- HBr/Si(111)-(2×2) (adatoms plus rest atoms) at 2.0 HBr nm⁻², from the clean surface, removal of one surface atom as SiBr(g), 1.53 nm² cell: RPBE//r2SCAN+rVV10 (remark: not checked against measurements; a rebuilt layer, which a real surface needn't reach; an upper bound) removal energy at the easiest site found, with any ligands taken from the surface 4.22 eV